Task: estimate the r²SCAN result for Fe4Zn3 (I4/mmm).
Answer: PDOS(E_F) of iron 3d orbitals per eV per atom of Fe 0.68 and PDOS(E_F) of zinc 3d orbitals per eV per atom of Zn 0.015

Task: estimate the r²SCAN result for MnCoGa2 (I4/mmm).
Answer: PDOS(E_F) of manganese 3d orbitals per eV per atom of Mn 0.31, PDOS(E_F) of cobalt 3d orbitals per eV per atom of Co 0.45, PDOS(E_F) of gallium 4s orbitals per eV per atom of Ga 0.015 and PDOS(E_F) of gallium 4p orbitals per eV per atom of Ga 0.13